Simulation summary

r2SCAN meta-GGA gives Sr on Zr's site next to Ta on Zr's site in monoclinic ZrO2 (P21/c) (charge -1) a q_Bader(O) for one atom 4.1 Å from the defect center of -1.35 e, an average net Bader charge of 3 zirconium atoms at a distance of 4.5 Å from the defect centre of 2.65 e and a q_Bader(O) for one atom 5.8 Å from the defect center of -1.29 e.